Calculated properties

[DFT-r2SCAN] beta-Ge3N4 (P63/m), (0001) surface, 7.7 Å film: IP = 6.2 eV
[r²SCAN+D3(BJ)] RhPO5 (C2/c), neutral O vacancy (site 1 of 3), 28-atom cell: electronic density of states near the Fermi level (within about 0.4 eV) = 0.350 states/eV per atom, DOS spin polarization near E_F = -40.14 %, total magnetization of the cell = 3.992 μ_B, largest on-site spin moment = 0.689 μ_B
[r²SCAN+D3(BJ)] NaICl₂ (R3̄m, rhombohedral), I(Na)×, 28-atom cell, from the pure elements (remark: doubtful: it includes the strain energy of another functional's geometry): E_f = 4.8 eV
[DFT-r2SCAN] HfZrCu₆ (112̄0) surface (R3̄, rhombohedral), 7.4 Å film: mean NN distance = 2.475 Å, distance between the top and bottom atomic planes of the slab = 6.121 Å, shortest interatomic contact = 2.397 Å
[DFT-r2SCAN] GeSi3C (R-3m), neutral C-on-Ge antisite, 40-atom cell, from the pure elements: E_f = 4.4 eV
[MS1] SrYPb6 (Fm-3m), Ga substituting for Pb, 1 in 24: electronic density of states near the Fermi level (within about 0.4 eV) = 0.416 states/eV per atom
[MACE-MPA-0 (machine-learned potential)] SrEuAu₂Zn₄Ge₂ (Amm2, orthorhombic): V/N = 21 Å^3/atom
[DFT-r2SCAN] full-Heusler Sr₂AuBi (110) surface, 13.9 Å film: E_surf = 0.5 J m⁻²
[DFT-r2SCAN] Mg₆SiO₈ (Fm3̄m, cubic), Al(Mg), 1 in 12: substitution energy E_sub = 3.6 eV
[DFT-r2SCAN] Ga5Al2P3As4 (P1), Sn substituting for Al (next to 4 As), 1 in 4: lattice constant a = 3.995 Å, cell parameter along the b axis = 6.853 Å, lattice parameter c = 11.93 Å, avg. dopant–NN distance (4 neighbors) = 2.635 Å, relative variation of the volume per atom = 2.397 %
[GW (G0W0@HSE06)] CuAgHgSiS₄ (I4̄, tetragonal): calculated energy band gap = 1.4 eV
[DFT-r2SCAN] Ti3RuZn2, (101) film, about 9 Å thick ({310} on the underlying cubic axes), with Nb for the outermost Ti: electronic density of states near the Fermi level (within about 0.2 eV) = 0.635 states/eV per atom, DOS spin polarization near E_F = -11.86 %, largest on-site spin moment = 1.201 μ_B